Formula & Functional & Remark & Result \\
\hline
Na(110)/molybdenum disilicide-structured WSi$_2$(001) interface & r2SCAN+rVV10 & - & ideal work of separation (W$_{sep}$) 1.55 J/m2; W$_{ad}$ (capped at 2γ_metal) 0.53 J/m2; wetting angle θ 0 deg; interface distance d$_{int}$ 2.08 angstrom \\
rhombohedral Bi$_4$Se$_3$(0001)/cubic La$_2$Hf$_2$O$_7$(110) & r2SCAN+rVV10 & this method failed a lab check: work of separation & separation work 0.29 J/m2 \\
I4/mmm Ba4As2O(101) on R-3m Ba2PCl(0001) & r2SCAN+rVV10 & - & separation work 0.43 J/m2; shortest interfacial contact distance 2.92 angstrom \\
trigonal TiTe$_2$(0001)/trigonal Mg$_4$Ta$_2$O$_9$(0001) & r2SCAN+rVV10 & this method failed a lab check: work of separation & separation work 0.38 J/m2 \\
F-43m NbFeSb(110) on F-43m BeS(110) & r2SCAN+rVV10 & - & separation work 1.10 J/m2; shortest interfacial contact distance 2.31 angstrom; interface dipole potential -0.64 eV \\
hexagonal Nb$_4$AlC$_3$(0001)/CsCl-type VTc(111) & r2SCAN+rVV10 & - & separation work 4.93 J/m2; shortest interfacial contact distance 2.42 angstrom; work function of the film minus that of the substrate 0.04 eV \\
cubic ScPtSb(110)/cubic GaP(110) & r2SCAN+rVV10 & - & separation work 1.30 J/m2; shortest interfacial contact distance 2.42 angstrom; interface dipole potential -0.53 eV \\
P63/mmc LiO(0001) on C2/c Nb2O5(100) & r2SCAN+rVV10 & - & separation work 0.62 J/m2; shortest interfacial contact distance 1.91 angstrom; interface dipole potential -1.34 eV \\